the intermediate in the aqueous cleavage of the Sn-N bond of Sn(OH)3-NHSn(OH)3 (a cluster model of the oxidised surface of a nitride of Sn) by H2O2 (keeping its O-O bond), 3 further explicit waters, etchant at 1 mol/L, a path on which the metal first binds the new group; at this point: with the bond whole and a new group other than water on the metal by ωB97M-V/SMD//B3LYP-D4 => Sn–N(leaving group) Wiberg bond index 0.41, intrinsic atomic orbital partial charge on the central tin atom 1.91 e, leaving N atom charge (IAO) -0.95 e
surface reaction SiH4_ads + Cl_ads → SiH3_ads + HCl_ads on Si-terminated C54-TiSi2(111) by r²SCAN+rVV10//rev-vdW-DF2 (remark: not checked against measurements; a pose with a barely broken bond is lower) => energy change of the surface reaction, each species adsorbed on its own 0.59 eV
amorphous mixed oxide of indium, gallium and zinc in the atomic proportions 2:1:1, O atom (bonded to 1 In, 1 Ga and 1 Zn at 1.83 to 2.12 Å), quenched, defect-free, sample ID 2 by r²SCAN with semicore states (remark: such values missed their lab check; a learned potential made the glass) => oxygen-17 quadrupolar coupling C_Q 4.96 MHz
silicon, Al_i, q = +1 by HSE06 (partly with r²SCAN force constants) + T-matrix (remark: not checked against measurements; from a small supercell, whose images affect the defect strongly) => resonant frequency of phonon–defect scattering 7.1 THz
aluminum nitride, B_i by HSE06 => shortest B–N bond length, q = +3 1.49 angstrom, shortest B–N bond length, q = +2 1.59 angstrom, shortest B–N bond length, q = +1 1.29 angstrom, shortest B–N bond length, q = 0 1.35 angstrom, shortest B–N bond length, q = -1 1.41 angstrom, shortest B–N bond length, q = -2 1.46 angstrom
free-standing (011) slab of polar orthorhombic (Pca21) Hf0.5Zr0.5O2 with 4 cation layers, polar c axis, layer-by-layer Hf/Zr ordering, coverage of 3 H2O on each face with 1 H⁺ relocated from the positive to the negative face, both per 37 Å² by LDA on r²SCAN+rVV10 geometries (remark: not checked against measurements) => surface formation energy (mean of both faces, relative to the crystal and free H2O at 0 K) -0.5 J/m^2, E_form from bulk monoclinic P21/c and free molecular H2O at 0 K -243.9 meV per cation, ΔE_bulk of the parent phase relative to the m-phase (P21/c) 43.3 meV per cation, energy change per cell on H2O uptake, relative to the bare film (negative if favourable) -11.281 eV
the gas-phase ligand exchange Ta(CH3)3Cl2 + BH3 → TaH(CH3)2Cl2 + BH2CH3 by PW6B95-D3(BJ)//ωB97X-D3(BJ) (remark: not checked against measurements) => molar reaction enthalpy ΔrH at T = 298 K -20.4 kJ/mol
isolated neutral Rh–Hf diatomic system, lowest electronic state found, unrestricted calculation by scalar-relativistic r²SCAN => mean-square total spin ⟨S²⟩ at a distance of 1.4 Å 0.76, mean-square total spin ⟨S²⟩ at a distance of 1.5 Å 0.76, mean-square total spin ⟨S²⟩ at a distance of 1.6 Å 0.76, mean-square total spin ⟨S²⟩ at a distance of 1.8 Å 0.76, mean-square total spin ⟨S²⟩ at a distance of 2 Å 0.77
α-silicon nitride, Au_Si, 6c Wyckoff site, 4 N neighbors, mean distance 1.74 Å by r²SCAN with HSE06 band edges (remark: such peaks were too low in GaN) => PL band maximum ħω_max for radiative capture of a CBM electron in charge state -1 2.60 eV
P21/c-phase ZrO2 doped with germanium (3.12% of cations) and containing uncompensated oxygen vacancies (3.12% of oxygen sites), zero stress, one Zr31GeO62 special quasirandom structure (SQS) by PBEsol (remark: not checked against measurements) => calculated energy band gap (counting any defect levels) 1.2 eV
amorphous InGaZnO4, O atom (bonded to 1 Ga and 2 Zn; to 1 In, 1 Ga and 1 Zn without the defect; 3.83 Å from the defect) at an O vacancy holding one H (charge -1; as H on metal; the missing O was bonded to 1 In and 2 Ga; nearest metals Ga at 1.5 Å, Zn at 1.6 Å, Zn at 2.3 Å, Ga at 2.5 Å and Ga at 3.0 Å) by LAK on r²SCAN geometries (remark: such values missed their lab check; a learned potential made the glass; metals trap two of the electrons, and in HSE06 such forms are almost never as stable as charge +1) => oxygen-17 quadrupolar coupling C_Q 4.19 MHz
wurtzite Al0.67Sc0.33N with 16.7% B on the cation sublattice, (0001) monodomain film, in-plane biaxial strain +1%, a single quasi-random Al24Sc16B8N48 configuration by r2SCAN (remark: not checked against measurements) => C11 265 GPa, C12 133 GPa, C13 116 GPa, C33 187 GPa, C44 99 GPa
H atom elimination from OsH4 upon gas-phase electron capture to leave the OsH3⁻ anion by CCSD(T)//ωB97X-D3(BJ) (remark: not checked against measurements; a ground state's spin is unsure) => thermodynamic threshold (T = 0 K) 1.80 eV
niobium phosphide (space group I4_1md, no. 109), freestanding [110]-oriented nanowire, 0.42 nm in diameter,, 4 atoms/cell, cell formula Nb2P2 by r2SCAN (remark: this method missed its lab check on elements' work functions; the relaxation wasn't fully converged; magnetic here, unlike the bulk, perhaps spuriously) => work function Φ 4.39 eV
2H-molybdenum ditelluride (space group P6_3/mmc, no. 194), Sb_Mo by r²SCAN+rVV10 (remark: the spin is unsure) => no. of unpaired e⁻ (charge +1) 2, no. of unpaired e⁻ (charge 0) 1, no. of unpaired e⁻ (charge -2) 1, μ_Sb in the PAW sphere at defect charge state q = +1 0.01 Bohr magnetons, μ_Sb in the PAW sphere at defect charge state q = 0 0.01 Bohr magnetons, μ_Sb in the PAW sphere at defect charge state q = -2 0.02 Bohr magnetons
RuSi (space group Pm-3m), F trapped at a vacancy of Si, F next to 8 Ru and 6 Si by RPBE on rescaled r²SCAN geometries (remark: not checked against measurements) => vacancy trapping energy of interstitial fluorine neglecting zero-point energy (positive when trapping is favorable) 2.77 eV, Eb(F–vacancy) for interstitial F (positive = bound, incl. r²SCAN ZPE) 2.81 eV